We ran SevenNet-l3i5 (machine-learned potential) on Rb2PdF5 (P4/mmm) (+1.2% biaxial strain in the (100) plane) (remark: without LO-TO splitting) and found that its highest zone-center phonon is 492 cm⁻¹.
In experiments on unstrained AgGaS2 (chalcopyrite, I-42d), the band gap is 2.55 eV. We ran DD-r²SCANH on chalcopyrite AgGaS2 (I-42d) (-1.5% uniaxial strain along [001]) and found that its calculated band gap is 2.66 eV.